Q: What does r²SCAN give for S on O's site next to interstitial N in monoclinic HfO2 (P21/c) (remark: S_O–N_i(+5) can rearrange into a lower defect; S_O–N_i(+5) may not be converged; S_O–N_i(+3) can rearrange into a lower defect; S_O–N_i can rearrange into a lower defect; a level of S_O–N_i may be missing)?
A: The (+5/+3) CTL above the VBM is 0.34 eV.

Task: estimate the DD-RSH-CAM result for substitutional Cr on the Ga site (CrGa) in rhombohedral IGZO (R3m).
Answer: (+2/+1) CTL above the VBM 0.38 eV, (+2/+1) CTL below the CBM 4.08 eV, (+1/0) CTL above the VBM 1.71 eV and (+1/0) CTL below the CBM 2.76 eV